Crystal & Space group & Case & Functional & Remark & Result \\
\hline
orthorhombic Cu₂SnTe₃ & Imm2 & under biaxial strain of +1% in the (010) plane & HSE06 & - & E_strained − E_unstrained 1.709 meV/atom; mean in-plane stress (negative in compression) 0.928 GPa \\
monoclinic CoPtNi₆Si₈ & Pm & under biaxial strain of -2% in the (001) plane & PET-OMat-S (machine-learned potential) & - & E_strained − E_unstrained 7.083 meV/atom; mean in-plane stress (negative in compression) -4.648 GPa \\
Ti3Sn & Pm-3m & -2.4% biaxial strain in the (110) plane & PET-OMat-S (machine-learned potential) & - & E_strained − E_unstrained 13.17 meV/atom; mean in-plane stress (negative in compression) -5.082 GPa \\
NbV2W9 & Immm & +3.6% shear strain between [010] and [001] & PET-OMat-S (machine-learned potential) & - & E_strained − E_unstrained 6.062 meV/atom; shear stress τ 3.469 GPa \\
Au3Cu & Pm-3m & -2% biaxial strain in the (110) plane & PET-OMat-S (machine-learned potential) & - & E_strained − E_unstrained 4.958 meV/atom; mean in-plane stress (negative in compression) -2.363 GPa \\
monoclinic K₂Li₂HfS₄ & C2/m & [010]–[001] shear strain: +3.38% & r2SCAN & - & E_strained − E_unstrained 1.215 meV/atom; shear stress τ 0.536 GPa \\
rhombohedral CaSiF₆ & R3̄ & -1% [0001] uniaxial strain & PBEsol & doubtful: the pseudopotential, basis or grid may have caused an error & E_strained − E_unstrained 0.193 meV/atom \\
orthorhombic CoPd₂ & Immm & under biaxial strain of +1.5% in the (001) plane & MEAM (force field) & - & E_strained − E_unstrained 8.802 meV/atom; mean in-plane stress (negative in compression) 6.826 GPa \\
tetragonal RhCo₄Ga₅ & P4/mmm & -1% [001] uniaxial strain & SevenNet-l3i5 (machine-learned potential) & - & E_strained − E_unstrained 0.331 meV/atom; uniaxial tensile stress (negative in compression) -0.865 GPa \\
TiTaCu5Pt & Pmm2 & -3.6% biaxial strain in the (001) plane & EAM (force field) & - & E_strained − E_unstrained 20.92 meV/atom; mean in-plane stress (negative in compression) -7.242 GPa \\
tetragonal BaZnSb₂ & P4/nmm & under biaxial strain of +1.6% in the (001) plane & rev-vdW-DF2 & - & E_strained − E_unstrained 3.938 meV/atom; mean in-plane stress (negative in compression) 1.196 GPa \\
rhombohedral B₂PAs & R3m & under biaxial strain of -1.2% in the (101̄0) plane & MACE-MPA-0 (machine-learned potential) & - & E_strained − E_unstrained 4.046 meV/atom; mean in-plane stress (negative in compression) -4.296 GPa \\
monoclinic C₆N₄ & P2₁/c & under biaxial strain of +1.6% in the (010) plane & rev-vdW-DF2 & - & E_strained − E_unstrained 0.048 meV/atom; mean in-plane stress (negative in compression) 0.263 GPa \\
double perovskite Sr₂AlTaO₆ & Fm3̄m & +1.5% biaxial strain parallel to (110), zero out-of-plane strain & PET-OMAD-S (machine-learned potential) & - & E_strained − E_unstrained 6.709 meV/atom; mean in-plane stress (negative in compression) 5.899 GPa \\
trigonal Ce₂HfO₆ & P3̄m1 & -3% [0001] uniaxial strain & SevenNet-0+D3(BJ) (machine-learned potential) & - & E_strained − E_unstrained 6.175 meV/atom; uniaxial tensile stress (negative in compression) -5.291 GPa \\
cubic Cu₃N & - & +1.6% biaxial strain parallel to (110), zero out-of-plane strain & PET-OMAD-S+D3(BJ) (machine-learned potential) & - & E_strained − E_unstrained 5.944 meV/atom; mean in-plane stress (negative in compression) 4.410 GPa \\